Mn2IrGa in P4/mmm by r2SCAN => minimum iridium–gallium bond distance d_min 2.66 angstrom, shortest Mn–Mn distance 2.66 angstrom
MnAs4 in C2/m by r2SCAN => shortest As–As distance 2.45 angstrom, minimum manganese–arsenic bond distance d_min 2.55 angstrom
YHI2 in R3m by r²SCAN+rVV10 => volume 26.5 Å³/atom
MgHfZn6 in Amm2 by r2SCAN => volume 15.8 Å³/atom
BaLaAg2 in P21/m by r2SCAN => unscreened Drude plasma frequency ħω_p 2.55 eV, lowest principal unscreened plasma frequency 2.36 eV, energy of the lowest-lying plasmon 9.56 eV, plasmonic quality factor −ε1/ε2 at 633 nm 0.44, solar absorptivity of the opaque material 42 %, daylight transmittance of a 10 nm film 39 %
Na3Ba3As2P in P-62m by r²SCAN+rVV10 => energy separation ΔE to the next valence band 0.31 eV
Gd3ONSe2 in C2/m by r2SCAN => elastic constant C46 9.1 GPa
KBeAsO4 in I-4 by r2SCAN => Bader partial charge averaged over K sites 0.87 e, Bader partial charge averaged over Be sites 1.77 e, Bader partial charge averaged over As sites 2.90 e, Bader partial charge averaged over O sites -1.39 e
Hf3TiS8 in R-3m by r²SCAN+rVV10 => bulk modulus B 28.7 GPa
Cs2Tm2HfS6 in C2/m by r²SCAN+rVV10 => electron effective mass mn* (density of states) 0.80 mₑ, Nc at room temperature 1.8e+19 per cm³, E_CB2 − E_CB1 0.50 eV, effective mass of holes 0.83 mₑ, valence-band density-of-states effective mass 2.1 mₑ, VB effective density of states at room temperature 7.7e+19 per cm³
ScRuAl4 in Pmma by r2SCAN => ρλ figure of merit along the worst transport axis 24.9 ×10⁻¹⁶ Ω m²
SrAg2Al5 in Immm by r2SCAN => K0 76 GPa
Bi2InGaO6 in P21/c by r2SCAN => modulus of rigidity 62.5 GPa, modulus of elasticity in tension 166 GPa, Poisson's ratio (μ) 0.33, mass density 9.13 g/cc, bulk modulus B 160 GPa, universal anisotropy index A^U 0.20
Ba4Sr3 in P6/mmm by r2SCAN => volume 65.7 Å³/atom
LaZn2 in P63/mmc by r2SCAN => imaginary part of the interband dielectric function at 0.5 eV 57, imaginary part of the interband dielectric function at 0.75 eV 64, imaginary part of the interband dielectric function at 1 eV 51, imaginary part of the interband dielectric function at 1.25 eV 48, imaginary part of the interband dielectric function at 1.5 eV 39, imaginary part of the interband dielectric function at 2 eV 31
NiHCl4 in P-1 by r²SCAN+U+rVV10 => n(Ni 3d) per atom summed over filled states 8.3, band center ε_3d − E_VBM of occupied Ni states -3.04 eV, n(H 1s) per atom summed over filled states 0.4, band center ε_1s − E_VBM of occupied H states -6.14 eV, n(Cl 3p) per atom summed over filled states 5.3, band center ε_3p − E_VBM of occupied Cl states -2.37 eV
NpSi2 in I41/amd by r2SCAN => mass density 8.55 g/cc [measured: density 9.027 g/cm³ (X-ray)]
K2PdBr4Cl2 in C2/m by r²SCAN+rVV10 => electron effective mass mn* (density of states) 1.1 mₑ, Nc at room temperature 2.8e+19 per cm³, E_CB2 − E_CB1 0.89 eV, effective mass of holes 1.2 mₑ, valence-band density-of-states effective mass 2.2 mₑ, VB effective density of states at room temperature 8.3e+19 per cm³
Hf8RhCu3 in P4/mmm by r2SCAN => enthalpy of formation -0.27 eV/atom
Tl2PrPmS4 in P2/m by r²SCAN+rVV10 => enthalpy of formation -1.68 eV/atom
Hf4GeSe5 in C2/m by r2SCAN => electronic density of states at the Fermi level N(EF) 0.30 per eV per atom
CsCeMnO3 in Cmcm by r²SCAN+U => volume 20.4 Å³/atom
Rb3Ca2Br3Cl4 in Immm by HSE06 => theoretical E_gap 5.69 eV
Li5Pd6Sn in Cmmm by r2SCAN => mean Bader basin volume V_Bader of Li 3.0 Å^3, mean Bader basin volume V_Bader of Pd 22.4 Å^3, mean Bader basin volume V_Bader of Sn 16.6 Å^3
C9H14EuN3O10S3 in P-1 by r²SCAN+rVV10 => convex hull distance ΔE_hull 143 meV atom⁻¹, energy of cohesion 4.67 eV/atom, mass density 2.33 g/cc
Li3Tl2NiO6 in C2/m by r²SCAN+U => minimum nickel–oxygen bond distance d_min 1.88 angstrom, minimum lithium–oxygen bond distance d_min 2.00 angstrom, minimum thallium–oxygen bond distance d_min 2.21 angstrom
HfFe5B2 in Immm by r2SCAN => absolute local spin moment on Hf including SOC 0.19 Bohr magnetons, absolute local spin moment on Fe including SOC 2.34 Bohr magnetons, absolute local spin moment on B including SOC 0.18 Bohr magnetons, net spin moment with SOC 10.88 μB per formula unit
La6P5F in C2/m by r²SCAN+rVV10 => avg. Im ε_inter for λ from 800 to 2500 nm 2.7
Y2Ag2Zn3 in C2/m by r2SCAN => volume 19.8 Å³/atom
SrCuScTe3 in P21/m by r²SCAN+rVV10 => hole effective mass along the b axis 0.23 mₑ, m*h (11° off [101]) 1.1 mₑ, m*h (6° off [10−1]) 6.4 mₑ
ordered Hf0.5Ti0.5Cl3 in P-31c by HSE06 => theoretical E_gap 2.00 eV
La6Au5In in Immm by r2SCAN => density of states at the Fermi level with spin-orbit coupling 0.70 per eV per atom